We ran rev-vdW-DF2 on the reaction Al(CH₃)₃* → Al(CH₃)₂* + CH₃* on Al-terminated RuAl(100) precovered with 1.9 PF₃ per nm² (supercell area of 1.07 nm²) (remark: this method missed its lab check on clean surfaces' barriers; an adsorbed state may be short-lived) and found that its activation barrier from the adsorbed reactant is 0.75 eV.

We ran r2SCAN-D4//ωB97X-D3(BJ) on the gas-phase silylation Ni(tmeda)Cl2 + SiH4 → Ni(tmeda)(SiH3)Cl + HCl (tmeda: tetramethylethylenediamine) (remark: not checked against measurements) and found that its activation enthalpy at 298 K (from separated reactants, triplet path) is 125.7 kJ/mol.